First-principles data

Formula & System & Functional & Remark & Outward kinetic energy left to the HCl once it has escaped (estimated after a recoil of 0.5007 eV) [eV] & Outward kinetic energy left to the HCl once it has escaped (estimated after a recoil of 0.5891 eV) [eV] & Outward kinetic energy left to the HCl once it has escaped (estimated after a recoil of 0.9818 eV) [eV] \\
\hline
OH-bearing amorphous SiO2 in reconstructed form, with HCl added at 0.7 per nm² & recoil ejection of HCl from the surface, 1.45 nm² cell at 0 K, HCl (no covalent bonds to the surface, Cl 0.22 Å under the highest atom) kicked as a whole along the outward normal & r2SCAN molecular dynamics & not checked against measurements; a learned potential made the glass & 0.01 & 0.11 & 0.52 \\